Simulation summary

aluminum sulfide Al2S3 [I41/amd], Ti dopant on an Al site, 16h position, fractional coordinates 0, 0.02, 0.67 by r2SCAN with HSE06 band edges -> transition level above valence band (+1/0) 1.28 eV, transition level below conduction band (+1/0) 1.30 eV, transition level above valence band (0/-1) 2.51 eV, transition level below conduction band (0/-1) 0.08 eV
magnesium cadmium sulfide MgCd2S3 [Cmc21], (110) face, Cd2S2-terminated, with MgCdS2 beneath, from the bulk band edges by HSE06 -> ionization potential 6.98 eV
YbBi2 [Cmcm] by r2SCAN+rVV10 -> states at Fermi level with spin-orbit coupling 0.81 per eV per atom
orthorhombic CsPbBr3(100) surface [Pnma], Br-terminated, with Cs beneath by r2SCAN+rVV10 -> surface energy 0.24 J/m²
bixbyite Y2O3, diffusion of the Zr_Y-V_Y complex, doubly negative by r2SCAN -> migration barrier (in all three dimensions) 3.33 eV, top of the highest hop in which the guest moves 3.33 eV
copper magnesium vanadium oxide CuMgVO4 [Cmcm], O vacancy, Wyckoff position 8g (0.25, 0.02, 0.25), chemical potential limit giving the lowest defect formation energy by r2SCAN with HSE06 band edges (remark: further charges may be stable) -> formation energy with Fermi level in mid gap 3.22 eV
rock salt KBr, K vacancy migration, singly negative by RPA+ on r2SCAN's orbitals -> migration barrier (one hop, over the shortest distance, 4.67 Å) 0.68 eV
ordered Sc0.125Ga0.875N(001) surface [Cm], Ga2N2-terminated, with Ga2N2 and ScGaN2 beneath, from the bulk band edges by HSE06 -> electron affinity 2.99 eV
B2 YRh [Pm-3m], (100) surface, ending in Y over Rh by r2SCAN -> work function 3.50 eV
La2Si2O7 [P1], O vacancy, site 1a at 0.64 0.04 0.01 by r2SCAN with HSE06 band edges (remark: further charges may be stable) -> transition level above valence band (+2/0) 3.52 eV, transition level below conduction band (+2/0) 2.64 eV
zircon-type ZrSiO4, diffusion of interstitial Br, singly positive by HSE06 -> migration barrier (along [0 0 1]) 0.30 eV
strontium gallium niobium oxide Sr2GaNbO6 [I4/m], Fe dopant on a Nb site by HSE06 (remark: further charges may be stable) -> transition level above valence band (+2/0) 0.43 eV, transition level below conduction band (+2/0) 4.53 eV, transition level above valence band (0/-1) 1.39 eV, transition level below conduction band (0/-1) 3.57 eV, transition level above valence band (-1/-2) 1.45 eV, transition level below conduction band (-1/-2) 3.51 eV
Ge3Sb2O9 [P63/m], Sn dopant on a Sb site by r2SCAN+rVV10 with HSE06 band edges -> unpaired electrons (charge +1) 0.00, unpaired electrons (charge 0) 1, unpaired electrons (charge -1) 0.00
Mg0.75Zn0.25Te [P63mc], random solid solution by r2SCAN+rVV10 -> mixing energy 11.5 meV/atom, interaction parameter 0.123 eV per shared site, density 4.20 g/cm³, volume above Vegard's law 0.0 %
zinc blende Si0.5Ge0.5, interstitial F atom, chemically ordered alloy by HSE06 (remark: F_i(+1) can rearrange into a lower defect; F_i can rearrange into a lower defect) -> transition level above valence band (+1/-1) 0.37 eV, transition level below conduction band (+1/-1) 0.72 eV
4H-SiC [P63mc], C-on-Si antisite paired with an interstitial F atom by HSE06 (remark: the host may rearrange around C_Si–F_i(+1); the host may rearrange around C_Si–F_i(0); C_Si–F_i can rearrange into a lower defect) -> metastable transition level above valence band (+1/0) 1.87 eV, metastable transition level below conduction band (+1/0) 1.27 eV
cubic LaTiO3(210) surface, terminated by O (out of TiO2), with LaO beneath and, on the other side, terminated by TiO (out of TiO2), with LaO beneath by r2SCAN -> mean surface energy 1.34 J/m², mean tensile surface stress averaged over directions 2.0 N/m
cobalt tin bromide CoSnBr6 [C2/c] by r2SCAN+U+rVV10 -> energy above hull 0.0 meV/atom, density 4.73 g/cm³, formation energy with spin-orbit coupling -0.725 eV/atom
Ba3TiS5 [I4/mcm], interstitial Ba by r2SCAN+rVV10 with HSE06 band edges (remark: further charges may be stable) -> zero phonon line (hole capture at charge +1) 1.59 eV, relaxation energy (hole capture at charge +1) 0.46 eV, mean phonon energy (hole capture at charge +1) 30 meV, lower bound on the Huang Rhys factor (hole capture at charge +1) 15.6, classical barrier to nonradiative capture (hole capture at charge +1) 0.69 eV, emission peak if radiative (hole capture at charge +1) 1.13 eV
monoclinic ZrO2, neutral O vacancy (on the site with bonds of Zr 2.05, Zr 2.07, Zr 2.16 Å), net charge 0 by RPA+ on HSE06's orbitals (remark: this method missed its lab check) -> formation energy (against half a free O2 molecule) 6.63 eV
titanium gallium carbide Ti6GaC4 [Cmcm], neutral Ga vacancy, Ga-rich by r2SCAN -> unrelaxed formation energy 2.79 eV
LaZnPO [P4/nmm], O-on-P antisite by r2SCAN with HSE06 band edges -> emission width at 300 K (hole capture at charge -1) 0.36 eV
Ge3TeSe2 [P3m1], Se-on-Te antisite, optimal growth conditions for forming the defect by r2SCAN+rVV10 with HSE06 band edges (remark: Its formation energy is below zero at every Fermi level, so either the crystal takes up this defect in bulk, or a competing phase that would limit it isn't listed) -> formation energy with Fermi level in mid gap -0.12 eV
BaAu2GeS4 [C2221], (010) surface, ending in Ba over 2 S, from the bulk band edges by HSE06 -> ionization potential 4.43 eV